compound & system & functional & remark & result \\
\hline
a free-standing (001) film of 6 cation layers cut from brookite (Pbca) TiO2 & indexed on a 9.2 × 5.4 × 5.1 Å cell, with 3 H2O taken up on each face per 50 Å² cell & r²SCAN+rVV10 & not checked against measurements; these methods wrongly put other TiO2 phases below rutile & 0 K formation energy E$_{f}$ relative to bulk rutile (P42/mnm) and H$_{2}$O(g) 7.4 meV per cation; bulk energy of the corresponding polymorph with respect to rutile (P42/mnm) -15.8 meV per cation \\
freestanding (110)-oriented rutile GeO$_{2}$ (P42/mnm) film 4 cation layers thick & 2×1 lateral supercell (A = 36 Å²), top and bottom surfaces each carrying 1 H$_{2}$O & LDA on r²SCAN+rVV10 geometries & not checked against measurements & 0 K formation energy E$_{f}$ relative to bulk rutile (P42/mnm) and H$_{2}$O(g) 136.5 meV per cation \\